Q: What does r2SCAN meta-GGA give for Ir2AlSr6O12 (space group C2/m)?
A: The phonon free energy Fph(50 K) is 55 meV atom⁻¹, the phonon free energy Fph(100 K) is 53 meV atom⁻¹, the phonon free energy Fph(200 K) is 42 meV atom⁻¹, the phonon free energy Fph(298 K) is 22 meV atom⁻¹, the phonon free energy Fph(600 K) is -77 meV atom⁻¹ and the phonon free energy Fph(1000 K) is -265 meV atom⁻¹.

Task: estimate the r2SCAN meta-GGA result for wurtzite zinc selenide (space group P63mc).
Answer: static dielectric constant κ 9.3
Experimentally, ZnSe (F-43m) has a static permittivity of 9.1 (unclamped).

Task: estimate the PBEsol on HSE06 bands+SOC result for holes in Zn7MgSe8 (space group F-43m).
Answer: drift mobility μd at T = 300 K 67 cm²/Vs, weighted mobility μw at 300 K 77 cm²/Vs, D(300 K) 1.7 cm²/s, τm(300 K) 27 fs, percent of resistivity from LA and TA phonons (rounded to the nearest 5%) 5 and conductivity effective mass at 300 K 0.71 m0

Q: What does HSE06+SOC give for holes in WSrON2 (space group P1)?
A: The absolute Seebeck coefficient S(T = 300 K) at doping level N = 1e+18 cm⁻³ is 590 uV/K, the absolute Seebeck coefficient S(T = 300 K) at doping level N = 1e+19 cm⁻³ is 393 uV/K, the absolute Seebeck coefficient S(T = 300 K) at doping level N = 1e+20 cm⁻³ is 205 uV/K and the absolute Seebeck coefficient S(T = 300 K) at doping level N = 1e+21 cm⁻³ is 50 uV/K.

Q: What does r2SCAN meta-GGA give for MgP2O6 (magnesium metaphosphate) (space group C2/c)?
A: The Mg RMS displacement per axis at 298 K is 0.078 angstrom, the P RMS displacement per axis at 298 K is 0.071 angstrom and the O RMS displacement per axis at 298 K is 0.097 angstrom.

Task: estimate the HSE06+SOC result for holes in SrBaO2 (space group P4/mmm).
Answer: absolute Seebeck coefficient S(T = 600 K) at doping level N = 1e+18 cm⁻³ 684 uV/K, absolute Seebeck coefficient S(T = 600 K) at doping level N = 1e+19 cm⁻³ 486 uV/K, absolute Seebeck coefficient S(T = 600 K) at doping level N = 1e+20 cm⁻³ 294 uV/K and absolute Seebeck coefficient S(T = 600 K) at doping level N = 1e+21 cm⁻³ 137 uV/K

Task: estimate the r2SCAN+rVV10 result for SiS2 (silicon disulfide) (space group P21/c) (600 K).
Answer: third-order force as a percentage of the second-order force for classical thermal displacements 22, percentage contribution of four-phonon processes to the scattering of heat-carrying phonons 19 and coherences' conductivity κC as a percentage of total lattice thermal conductivity 7

Q: What does r2SCAN meta-GGA give for CsCl-type MgPr?
A: The electron-phonon resistivity at 300 K is 59.0 μΩ cm.

Task: estimate the r2SCAN+rVV10 result for Ag4ZrSe4 (space group I-42m) (remark: has imaginary modes).
Answer: minimum phonon frequency (negative if imaginary) -11 cm-1, maximum phonon frequency 279 cm-1 and zone-center wavenumber νLO of the highest longitudinal mode 279 cm-1

Task: estimate the r2SCAN and r2SCAN+rVV10 result for FeTa2S6 (space group Cm) (remark: signs depend on the cell's orientation).
Answer: electro-optical coefficient r42 -0.15 pm/V, electro-optical coefficient r51 0.10 pm/V, electro-optical coefficient r23 -0.08 pm/V and electro-optical coefficient r13 0.02 pm/V

Q: What does r2SCAN meta-GGA give for IrSiTe (space group P21/c) (300 K)?
A: The median free path ℓ of the phonons that carry heat is 160 nm, the v_median of heat-carrying phonons is 2.6 km s⁻¹ and the median lifetime of the phonons responsible for heat conduction is 60 ps.

Q: What does r2SCAN meta-GGA give for CrTa2B2 (space group P4/mbm)?
A: The ħΩ_p is 2.4 eV, the RMS Fermi speed is 0.29 ×10⁶ m/s, the ω_log is 28 meV, the Allen–Dynes root-mean-square phonon frequency ω2 is 38 meV, the λ⟨ω²⟩ is 280 meV² and the λ-weighted median phonon energy is 26 meV.

Q: What does HSE06+SOC give for holes in InScBa2S5 (space group Cmc21)?
A: The absolute Seebeck coefficient S(T = 600 K) at doping level N = 1e+18 cm⁻³ is 684 uV/K, the absolute Seebeck coefficient S(T = 600 K) at doping level N = 1e+19 cm⁻³ is 486 uV/K, the absolute Seebeck coefficient S(T = 600 K) at doping level N = 1e+20 cm⁻³ is 294 uV/K and the absolute Seebeck coefficient S(T = 600 K) at doping level N = 1e+21 cm⁻³ is 130 uV/K.

Q: What does r2SCAN meta-GGA give for AgSrSeF (space group P4/nmm)?
A: The maximum phonon frequency is 365 cm-1, the zone-center wavenumber νLO of the highest longitudinal mode is 365 cm-1, the mean vibrational frequency is 143 cm-1, the first-moment Debye temperature is 274 K, the maximum phonon gap is 20 cm-1 and the phonon zero-point energy EZP is 26.6 meV atom⁻¹.

Task: estimate the r2SCAN+rVV10 result for BiSiSe3 (space group R-3) (300 K).
Answer: lattice thermal conductivity 2.7 W/m·K, lattice contribution to thermal conductivity in the isotopically pure limit 2.7 W/m·K, phonon thermal conductivity for a grain size of 100 nm 1.6 W/m·K, thermal diffusivity α (lattice only) 1.9 mm²/s, isochoric heat capacity Cv 1.40 MJ/(m³ K) and Cv-weighted anharmonic phonon linewidth as % of frequency 2.0

Task: estimate the r2SCAN meta-GGA result for Mg2(PO4)(OH) (space group Pnma).
Answer: convex hull distance ΔE_hull 6 meV atom⁻¹, E_coh 5.19 eV atom⁻¹ and D_calc 2.85 g/cm3
As measured, Mg2(PO4)(OH) (holtedahlite, P31m) has a density of 2.94 g/cm³.

Q: What does r2SCAN meta-GGA give for HgMg2Te3 (space group Cc)?
A: The index of refraction for b-polarized light is 2.550, the refractive index with the optical electric field at polar angle 87° from the z-axis and azimuthal angle 0° from the x-axis is 2.558 and the refractive index with the optical electric field at polar angle 3° from the z-axis and azimuthal angle 180° from the x-axis is 2.593.

Q: What does r2SCAN meta-GGA give for Cu2GaAlS4 (space group I-4)?
A: The average linear thermal expansion coefficient at 300 K is 8.9 ppm/°C, the mean CLTE, 300 K to 1000 K is 9.9 ppm/°C, the full-QHA average linear expansion coefficient α at 300 K is 9.2 ppm/°C, the average Gruneisen parameter at 300 K is 1.15, the rate of pressure rise with temperature at constant volume at 300 K is 2.3 MPa/K and the volumetric expansion from zero-point vibrations relative to the static lattice is 0.60 % of volume.

Q: What does r2SCAN meta-GGA give for Ca2NiCoN2 (space group Pmmm)?
A: The shortest Ni–N distance is 1.77 angstrom, the shortest Co–N distance is 1.78 angstrom and the shortest Ca–N distance is 2.49 angstrom.

Task: estimate the r2SCAN meta-GGA result for RuAlBiO6 (space group P42nm) (600 K).
Answer: ω at 50% κph accumulation (100 nm grains) 87 cm-1 and ω at 90% κph accumulation (100 nm grains) 270 cm-1

Q: What does r2SCAN+U+rVV10 give for CsW3Br3Cl4 (space group P-31c)?
A: The average frequency weighted by the Cs partial VDOS is 45 cm-1, the average frequency weighted by the W partial VDOS is 183 cm-1, the average frequency weighted by the Br partial VDOS is 103 cm-1 and the average frequency weighted by the Cl partial VDOS is 213 cm-1.

Q: What does r2SCAN meta-GGA give for Li4NCl (space group R-3m)?
A: The band center of the strongest IR absorption is 412 cm-1, the IIR of the strongest band is 1093 km/mol, the combined IR intensity of all vibrational modes is 2670 km/mol and the max. polar LO freq. is 709 cm-1.

Task: estimate the r2SCAN meta-GGA result for PtP2O6 (space group Pmna) (at 300 K).
Answer: ω at 50% κph accumulation (100 nm grains) 85 cm-1 and ω at 90% κph accumulation (100 nm grains) 205 cm-1

Task: estimate the r2SCAN+U result for NiSrF6 (space group R-3m).
Answer: bulk modulus (K) 66 GPa